DFT results

We ran rev-vdW-DF2 on Ru(C2H4)Cp(CO)2 adsorbed on Ru(10-15) (remark: some starts fell apart, so it may be short-lived) and found that its shortest ruthenium-ruthenium bond from adsorbate to surface is 2.67 Å, its d_min(C–Ru), adsorbate C to surface Ru is 2.06 Å, its d_min(O–Ru), adsorbate O to surface Ru is 2.23 Å, its r_max(Ru–C), adsorbate-internal bonds is 2.52 Å, its maximum C-C bond length within the adsorbate is 1.48 Å and its r_max(C–O), adsorbate-internal bonds is 1.25 Å.